| compound | space group | functional | result |
|---|---|---|---|
| monoclinic HB3O5 | P21 | r2SCAN meta-GGA | density ρ 2.95 g/cm³; signed distance to the hull of all other phases (positive above) 42 meV/atom; atomisation energy per atom 6.17 eV per atom |
| tetragonal Na3MoO5 | I4/mmm | r²SCAN+rVV10 | density ρ 3.14 g/cm³; signed distance to the hull of all other phases (positive above) 53 meV/atom; atomisation energy per atom 4.62 eV per atom |
| orthorhombic NaPdZn | Pnma | r2SCAN meta-GGA | density ρ 5.80 g/cm³; signed distance to the hull of all other phases (positive above) 148 meV/atom; atomisation energy per atom 2.46 eV per atom; total density of states (TDOS) at EF 0.33 per eV per atom |
| triclinic Cu2RuO3 | P-1 | r2SCAN meta-GGA | density ρ 6.73 g/cm³; signed distance to the hull of all other phases (positive above) 72 meV/atom; atomisation energy per atom 4.55 eV per atom; total density of states (TDOS) at EF 0.09 per eV per atom |